Ag3Al2CuGa2Te8 (space group #5) was studied in PBEsol, where its formation energy per atom equals -0.24 eV atom⁻¹. In2La3Mg3Pd (space group #189) was studied in PBEsol, where its formation energy per atom equals -0.48 eV atom⁻¹. Hf3Ir3Co3AlIn2 (space group Imm2) was studied in r2SCAN+rVV10 (remark: doubtful: it includes the strain energy of another functional's geometry), where its formation energy per atom equals -0.67 eV atom⁻¹. MgCdSn8Te10 (space group P4/m) was studied in SOGGA, where its formation energy per atom equals -0.33 eV atom⁻¹. Within PBEsol, RuAg6Pd2 (space group Immm) is found to have a formation energy per atom of 0.21 eV atom⁻¹. Co2PtNi2 (space group R-3m) was studied in r2SCAN, where its formation energy per atom equals 0.04 eV atom⁻¹. Within WC, LiSeAsS (space group Cm) (remark: doubtful: it includes the strain energy of another functional's geometry) is found to have a formation energy per atom of -0.61 eV atom⁻¹. SnTe3 (space group #129) was studied in HSE06 (remark: doubtful: it includes the strain energy of another functional's geometry), where its formation energy per atom equals -0.05 eV atom⁻¹.